DFT results

r2SCAN with half a core hole gives an O atom (neighbours Ga at 1.85 Å (which has 5 O), Ga at 1.87 Å (4 O), In at 2.19 Å (5 O)) in amorphous InGaZnO4 of low density (5.53 g/cm³) (defect-free, quenched sample 5, 1 eV broadening, energy scale calibrated to ZnO's measured peak) (remark: such values missed their lab check; a learned potential made the glass) an onset energy of the oxygen K-edge NEXAFS spectrum at the 0.25 Mb level of 532.03 eV, an O K-edge XAS intensity-weighted average energy (IWAE, 528–548 eV) of 539.29 eV, a X-ray absorption peak energy E_p (O K edge, 1st of 4 peaks) of 534.3 eV, an O K-edge absorption peak energy (2nd of 4 peaks) of 537.3 eV, an O K-edge absorption peak energy (3rd of 4 peaks) of 541.9 eV and a photon energy of the 4th of 4 absorption maxima at the oxygen K edge of 544.4 eV.